DFT results

r2SCAN+rVV10 predicts that the (110) facet of CdSr3O in #123 has a vacuum work function of 2.57 eV.

r2SCAN predicts that the (001) facet of ScLaGe in #139 has a vacuum work function of 2.27 eV.

r2SCAN gives the (111) facet of B2 NiMn a vacuum work function of 4.01 eV.

r2SCAN gives the (10-14) facet of Ni7Mo6 in #166 a vacuum work function of 4.38 eV.